First-principles data

[rVV10] orthorhombic Ga2S3 [Cmc2_1, no. 36], two-dimensional structure, 2 layers thick: cleavage energy Ecl = 0.37 J/m2
[HSE06] rhombohedral MnGa [R-3m, no. 166] (remark: doubtful: it includes the strain energy of another functional's geometry): enthalpy of formation = 0.03 eV/atom